Rh [Fm-3m], substrate-free layer, 1.1 nm thick, parallel to the (111) plane, 5 atomic planes, ordered array of 8 N adatoms per nm² on the upper surface, at 300 K, current flow in the [10-1] direction / r2SCAN (remark: not checked against measurements; magnetic here, unlike the bulk, perhaps spuriously; functionals differ widely on its moments; the adsorbed layer is unstable against desorbing as molecules) / ballistic conductance per width: 22.2 G₀/nm / ballistic conductance per cross-sectional area: 1.56 ×10¹⁵ S/m² / ratio to the bulk's ballistic conductance per area: 0.676 / ratio to the bulk's conductivity (at the same constant relaxation time): 0.433 / share of the ballistic conductance in the majority spin channel: 47 % / ratio to the clean film's ballistic conductance (along the same crystal direction): 0.883
Ru [P6_3/mmc], substrate-free layer, 0.64 nm thick, parallel to the (0001) plane, 3 atomic planes, ordered array of 7.9 F adatoms per nm² on the upper surface, at 300 K, current flow in the [11-20] direction / PBEsol on rescaled r2SCAN geometries (remark: not checked against measurements) / ballistic conductance per width: 11.8 G₀/nm / ballistic conductance per cross-sectional area: 1.43 ×10¹⁵ S/m² / ratio to the bulk's ballistic conductance per area: 0.975 / ratio to the bulk's conductivity (at the same constant relaxation time): 0.831 / ratio to the clean film's ballistic conductance (along the same crystal direction): 0.866
Au [Fm-3m], substrate-free layer, 1.86 nm thick, parallel to the (100) plane, thickness 9 ML, temperature 300 K, current direction [001] / RPBE on rescaled r2SCAN geometries (remark: not checked against measurements) / ballistic conductance per width: 19.5 G₀/nm / ballistic conductance per cross-sectional area: 0.801 ×10¹⁵ S/m² / ratio to the bulk's ballistic conductance per area: 0.956 / ratio to the bulk's conductivity (at the same constant relaxation time): 0.911
ScAl3 [Pm-3m], substrate-free layer, 1.18 nm thick, parallel to the (111) plane, 5 atomic planes, ordered array of 3.5 F adatoms per nm² on the upper surface, at 300 K, current flow in the [1-21] direction / RPBE on rescaled r2SCAN geometries (remark: not checked against measurements) / ballistic conductance per width (Fermi level shifted by -0.2 eV): 5.41 G₀/nm / ballistic conductance per width (Fermi level shifted by -0.1 eV): 4.22 G₀/nm / ballistic conductance per width (Fermi level shifted by +0.1 eV): 4.61 G₀/nm / ballistic conductance per width (Fermi level shifted by +0.2 eV): 4.88 G₀/nm
CoSi2 [Fm-3m], substrate-free layer, 1.23 nm thick, parallel to the (111) plane, 12 atomic planes, Si termination top and bottom, bulk-truncated d_12(Si–Co) = 0.77 Å, 300 K, I ∥ [10-1] / RPBE on rescaled r2SCAN geometries (remark: not checked against measurements) / ballistic conductance per width (Fermi level shifted by -0.2 eV): 13.5 G₀/nm / ballistic conductance per width (Fermi level shifted by -0.1 eV): 13.5 G₀/nm / ballistic conductance per width (Fermi level shifted by +0.1 eV): 11.7 G₀/nm / ballistic conductance per width (Fermi level shifted by +0.2 eV): 9.84 G₀/nm
NbAs [I4_1md], substrate-free layer, 1.18 nm thick, parallel to the (001) plane, 8-atomic-layer asymmetric slab, ordered N adsorption on the Nb-terminated top side at 8.3 × 10¹⁴ atoms/cm², 300 K, conduction along the high-conductance in-plane <100> axis / RPBE on rescaled r2SCAN geometries (remark: not checked against measurements) / ballistic conductance per width (Fermi level shifted by -0.2 eV): 7.58 G₀/nm / ballistic conductance per width (Fermi level shifted by -0.1 eV): 7.73 G₀/nm / ballistic conductance per width (Fermi level shifted by +0.1 eV): 4.96 G₀/nm / ballistic conductance per width (Fermi level shifted by +0.2 eV): 4.37 G₀/nm
MoP [P-6m2], substrate-free layer, 0.84 nm thick, parallel to the (10-10) plane, [1-210] transport at 300 K, 6 atomic planes, top and bottom surfaces differ, upper one terminated by P / PBEsol + non-self-consistent spin-orbit coupling on rescaled r2SCAN geometries (remark: not checked against measurements) / ballistic conductance per width (Fermi level shifted by -0.2 eV): 7.16 G₀/nm / ballistic conductance per width (Fermi level shifted by -0.1 eV): 7.56 G₀/nm / ballistic conductance per width (Fermi level shifted by +0.1 eV): 8.19 G₀/nm / ballistic conductance per width (Fermi level shifted by +0.2 eV): 7.06 G₀/nm
NiSi [Pnma], free-standing 1.28 nm thick (100) film, 20 atomic layers, both faces Si-terminated and cut 0.87 Å above the next Ni layer, 300 K, current along [010] / r2SCAN (remark: not checked against measurements) / ballistic conductance per width (Fermi level shifted by -0.2 eV): 10.1 G₀/nm / ballistic conductance per width (Fermi level shifted by -0.1 eV): 10.0 G₀/nm / ballistic conductance per width (Fermi level shifted by +0.1 eV): 7.64 G₀/nm / ballistic conductance per width (Fermi level shifted by +0.2 eV): 8.43 G₀/nm
AlIr [Pm-3m], substrate-free layer, 0.45 nm thick, parallel to the (100) plane, conduction along [010] at 300 K, 3 layers of atoms, each face ending in aluminum / RPBE on rescaled r2SCAN geometries (remark: not checked against measurements) / ballistic conductance per width: 6.16 G₀/nm / ballistic conductance per cross-sectional area: 1.05 ×10¹⁵ S/m² / ratio to the bulk's ballistic conductance per area: 3.04 / ratio to the bulk's conductivity (at the same constant relaxation time): 1.97
TiN [Fm-3m], substrate-free layer, 0.61 nm thick, parallel to the (111) plane, conduction along [10-1] at 300 K, 5 layers of atoms, each face ending in titanium / PBEsol on rescaled r2SCAN geometries (remark: not checked against measurements) / ballistic conductance per width (Fermi level shifted by -0.2 eV): 7.00 G₀/nm / ballistic conductance per width (Fermi level shifted by -0.1 eV): 6.32 G₀/nm / ballistic conductance per width (Fermi level shifted by +0.1 eV): 5.18 G₀/nm / ballistic conductance per width (Fermi level shifted by +0.2 eV): 5.70 G₀/nm
PtSi [Pnma], substrate-free layer, 0.9 nm thick, parallel to the (010) plane, thickness 5 ML, temperature 300 K, current direction [100] / PBEsol on rescaled r2SCAN geometries (remark: not checked against measurements) / ballistic conductance per width (Fermi level shifted by -0.2 eV): 5.03 G₀/nm / ballistic conductance per width (Fermi level shifted by -0.1 eV): 4.74 G₀/nm / ballistic conductance per width (Fermi level shifted by +0.1 eV): 4.38 G₀/nm / ballistic conductance per width (Fermi level shifted by +0.2 eV): 4.72 G₀/nm
Cu [Fm-3m], substrate-free layer, 1.86 nm thick, parallel to the (111) plane, 9 atomic planes, ordered array of 9 O adatoms per nm² on the upper surface, at 300 K, current flow in the [10-1] direction / PBEsol on rescaled r2SCAN geometries (remark: not checked against measurements; functionals differ widely on its moments) / ballistic conductance per width: 20.1 G₀/nm / ballistic conductance per cross-sectional area: 0.840 ×10¹⁵ S/m² / ratio to the bulk's ballistic conductance per area: 0.710 / ratio to the bulk's conductivity (at the same constant relaxation time): 0.500 / ratio to the clean film's ballistic conductance (along the same crystal direction): 0.702
Ta [Im-3m], free-standing 1.4 nm thick (110) film, 6 atomic layers, 300 K, current along [1-1-1] / PBEsol + non-self-consistent spin-orbit coupling on rescaled r2SCAN geometries (remark: not checked against measurements) / ballistic conductance per width (Fermi level shifted by -0.2 eV): 25.1 G₀/nm / ballistic conductance per width (Fermi level shifted by -0.1 eV): 23.6 G₀/nm / ballistic conductance per width (Fermi level shifted by +0.1 eV): 23.5 G₀/nm / ballistic conductance per width (Fermi level shifted by +0.2 eV): 22.8 G₀/nm
Ag [Fm-3m], substrate-free layer, 1.16 nm thick, parallel to the (110) plane, thickness 8 ML, temperature 300 K, current direction [001] / RPBE on rescaled r2SCAN geometries (remark: not checked against measurements) / ballistic conductance per width: 11.2 G₀/nm / ballistic conductance per cross-sectional area: 0.731 ×10¹⁵ S/m² / ratio to the bulk's ballistic conductance per area: 0.888 / ratio to the bulk's conductivity (at the same constant relaxation time): 0.750
Mo [Im-3m], substrate-free layer, 3 nm thick, parallel to the (100) plane, thickness 19 ML, temperature 300 K, current direction [001] / r2SCAN (remark: not checked against measurements) / ballistic conductance per width: 29.7 G₀/nm / ballistic conductance per cross-sectional area: 0.768 ×10¹⁵ S/m² / ratio to the bulk's ballistic conductance per area: 0.624 / ratio to the bulk's conductivity (at the same constant relaxation time): 0.413
ZrN [Fm-3m], free-standing 0.4 nm thick (111) film, 3 atomic layers, both faces Zr-terminated, 300 K, current along [1-21] / r2SCAN (remark: not checked against measurements; magnetic here, unlike the bulk, perhaps spuriously) / ballistic conductance per width: 5.47 G₀/nm / ballistic conductance per cross-sectional area: 1.07 ×10¹⁵ S/m² / ratio to the bulk's ballistic conductance per area: 0.944 / ratio to the bulk's conductivity (at the same constant relaxation time): 0.501 / share of the ballistic conductance in the majority spin channel: 31 %
TaN [P-6m2], free-standing 0.51 nm thick (10-10) film, 4 atomic layers, unlike faces with the top one Ta-terminated, 300 K, current along [0001] / PBEsol on rescaled r2SCAN geometries (remark: not checked against measurements; a lower magnetic state may have been missed) / ballistic conductance per width: 4.62 G₀/nm / ballistic conductance per cross-sectional area: 0.707 ×10¹⁵ S/m² / ratio to the bulk's ballistic conductance per area: 22.1 / ratio to the bulk's conductivity (at the same constant relaxation time): 27.5
TiSi2 [Fddd], substrate-free layer, 1.7 nm thick, parallel to the (001) plane, a < b < c setting, 8 atomic layers thick, ordered N adlayer on the top surface at 5.1 atoms/nm², T = 300 K, transport along [100] / PBEsol on rescaled r2SCAN geometries (remark: not checked against measurements; functionals differ widely on its moments) / ballistic conductance per width: 10.6 G₀/nm / ballistic conductance per cross-sectional area: 0.484 ×10¹⁵ S/m² / ratio to the bulk's ballistic conductance per area: 0.719 / ratio to the bulk's conductivity (at the same constant relaxation time): 0.468 / ratio to the clean film's ballistic conductance (along the same crystal direction): 0.937
Al [Fm-3m], free-standing 1.15 nm thick (111) film, 5 atomic layers, with 7.3 N atoms/nm² adsorbed in an ordered layer on the top face, 300 K, current along [1-21] / PBEsol on rescaled r2SCAN geometries (remark: not checked against measurements) / ballistic conductance per width (Fermi level shifted by -0.2 eV): 11.1 G₀/nm / ballistic conductance per width (Fermi level shifted by -0.1 eV): 12.2 G₀/nm / ballistic conductance per width (Fermi level shifted by +0.1 eV): 12.6 G₀/nm / ballistic conductance per width (Fermi level shifted by +0.2 eV): 11.9 G₀/nm
AlRu [Pm-3m], substrate-free layer, 1.94 nm thick, parallel to the (100) plane, conduction along [010] at 300 K, 13 layers of atoms, each face ending in aluminum / RPBE on rescaled r2SCAN geometries (remark: not checked against measurements) / ballistic conductance per width: 25.1 G₀/nm / ballistic conductance per cross-sectional area: 0.989 ×10¹⁵ S/m² / ratio to the bulk's ballistic conductance per area: 0.797 / ratio to the bulk's conductivity (at the same constant relaxation time): 0.751
WSi2 [I4/mmm], substrate-free layer, 0.68 nm thick, parallel to the (110) plane, thickness 3 ML, temperature 300 K, current direction [1-10] / r2SCAN (remark: not checked against measurements) / ballistic conductance per width: 7.00 G₀/nm / ballistic conductance per cross-sectional area: 0.795 ×10¹⁵ S/m² / ratio to the bulk's ballistic conductance per area: 6.07 / ratio to the bulk's conductivity (at the same constant relaxation time): 3.62
CuAl2 [I4/mcm], free-standing 2.83 nm thick (110) film, 27 atomic layers, both faces Al-terminated and cut 0.77 Å above the next Cu layer, 300 K, current along [1-1-1] / r2SCAN (remark: not checked against measurements) / ballistic conductance per width: 31.6 G₀/nm / ballistic conductance per cross-sectional area: 0.867 ×10¹⁵ S/m² / ratio to the bulk's ballistic conductance per area: 0.908 / ratio to the bulk's conductivity (at the same constant relaxation time): 0.768
Nb [Im-3m], substrate-free layer, 0.7 nm thick, parallel to the (110) plane, thickness 3 ML, temperature 300 K, current direction [001] / r2SCAN (remark: not checked against measurements) / ballistic conductance per width (Fermi level shifted by -0.2 eV): 16.9 G₀/nm / ballistic conductance per width (Fermi level shifted by -0.1 eV): 16.1 G₀/nm / ballistic conductance per width (Fermi level shifted by +0.1 eV): 15.5 G₀/nm / ballistic conductance per width (Fermi level shifted by +0.2 eV): 15.1 G₀/nm
Ir [Fm-3m], substrate-free layer, 0.77 nm thick, parallel to the (100) plane, 4 atomic planes, ordered array of 6.7 N adatoms per nm² on the upper surface, at 300 K, current flow in the [001] direction / RPBE on rescaled r2SCAN geometries (remark: not checked against measurements) / ballistic conductance per width: 12.8 G₀/nm / ballistic conductance per cross-sectional area: 1.27 ×10¹⁵ S/m² / ratio to the bulk's ballistic conductance per area: 0.634 / ratio to the bulk's conductivity (at the same constant relaxation time): 0.396 / ratio to the clean film's ballistic conductance (along the same crystal direction): 0.580
CoSi [P2_13], substrate-free layer, 0.62 nm thick, parallel to the (110) plane, [1-10] transport at 300 K, slab of 12 atomic layers with two silicon-terminated surfaces, each cleaved 0.58 Å above the subsurface Co/Si layer / RPBE on rescaled r2SCAN geometries (remark: not checked against measurements; functionals differ widely on its moments) / ballistic conductance per width: 2.77 G₀/nm / ballistic conductance per cross-sectional area: 0.341 ×10¹⁵ S/m² / ratio to the bulk's ballistic conductance per area: 4.52 / ratio to the bulk's conductivity (at the same constant relaxation time): 5.39 / share of the ballistic conductance in the majority spin channel: 69 %
Ni2Si [Pnma], free-standing 0.18 nm thick (010) film, 1 atomic layer, 300 K, current along [001] / r2SCAN (remark: not checked against measurements; magnetic here, unlike the bulk, perhaps spuriously) / ballistic conductance per width (Fermi level shifted by -0.2 eV): 2.32 G₀/nm / ballistic conductance per width (Fermi level shifted by -0.1 eV): 2.17 G₀/nm / ballistic conductance per width (Fermi level shifted by +0.1 eV): 1.94 G₀/nm / ballistic conductance per width (Fermi level shifted by +0.2 eV): 1.89 G₀/nm
RhAl [Pm-3m], free-standing 1.05 nm thick (110) film, 5 atomic layers, with 8 H atoms/nm² adsorbed in an ordered layer on the top face, 300 K, current along [001] / r2SCAN (remark: not checked against measurements) / ballistic conductance per width (Fermi level shifted by -0.2 eV): 9.05 G₀/nm / ballistic conductance per width (Fermi level shifted by -0.1 eV): 8.13 G₀/nm / ballistic conductance per width (Fermi level shifted by +0.1 eV): 7.04 G₀/nm / ballistic conductance per width (Fermi level shifted by +0.2 eV): 7.09 G₀/nm
W [Im-3m], free-standing 1.75 nm thick (100) film, 11 atomic layers, 300 K, current along [011] / PBEsol + non-self-consistent spin-orbit coupling on rescaled r2SCAN geometries (remark: not checked against measurements) / ballistic conductance per width: 11.7 G₀/nm / ballistic conductance per cross-sectional area: 0.522 ×10¹⁵ S/m² / ratio to the bulk's ballistic conductance per area: 0.634 / ratio to the bulk's conductivity (at the same constant relaxation time): 0.313
NiAl [Pm-3m], free-standing 0.81 nm thick (110) film, 4 atomic layers, 300 K, current along [1-10] / RPBE on rescaled r2SCAN geometries (remark: not checked against measurements) / ballistic conductance per width: 11.3 G₀/nm / ballistic conductance per cross-sectional area: 1.06 ×10¹⁵ S/m² / ratio to the bulk's ballistic conductance per area: 1.07 / ratio to the bulk's conductivity (at the same constant relaxation time): 0.941
Pt [Fm-3m], free-standing 0.68 nm thick (111) film, 3 atomic layers, 300 K, current along [1-21] / r2SCAN on rescaled PBEsol geometries (remark: not checked against measurements) / ballistic conductance per width (Fermi level shifted by -0.2 eV): 17.1 G₀/nm / ballistic conductance per width (Fermi level shifted by -0.1 eV): 17.2 G₀/nm / ballistic conductance per width (Fermi level shifted by +0.1 eV): 13.9 G₀/nm / ballistic conductance per width (Fermi level shifted by +0.2 eV): 13.9 G₀/nm
Ru2Si [Pnma], substrate-free layer, 0.4 nm thick, parallel to the (010) plane, thickness 2 ML, temperature 300 K, current direction [100] / PBEsol on rescaled r2SCAN geometries (remark: not checked against measurements; very sensitive to the Fermi level) / ballistic conductance per width: 2.87 G₀/nm / ballistic conductance per cross-sectional area: 0.557 ×10¹⁵ S/m² / ratio to the bulk's ballistic conductance per area: 1.08 / ratio to the bulk's conductivity (at the same constant relaxation time): 1.12
NbP [I4_1md], substrate-free layer, 0.67 nm thick, parallel to the (100) plane, thickness 4 ML, temperature 300 K, current direction [010] / PBEsol on rescaled r2SCAN geometries (remark: not checked against measurements) / ballistic conductance per width (Fermi level shifted by -0.2 eV): 4.24 G₀/nm / ballistic conductance per width (Fermi level shifted by -0.1 eV): 3.64 G₀/nm / ballistic conductance per width (Fermi level shifted by +0.1 eV): 4.69 G₀/nm / ballistic conductance per width (Fermi level shifted by +0.2 eV): 3.54 G₀/nm